Simulation summary

Q: What does r2SCAN+rVV10 give for Ti(OiPr)4 adsorbed on TiN(111), with a full layer of O in the places of the next N (coverage 0.68 per nm², intact) (remark: an idealized termination; a bond of the surface opens)?
A: The shortest bond from adsorbate O to surface Ti is 2.13 Å, the largest change in Ti-O bond length on adsorption is 0.072 Å, the largest change in C-O bond length on adsorption is 0.049 Å and the largest change in C-H bond length on adsorption is -0.013 Å.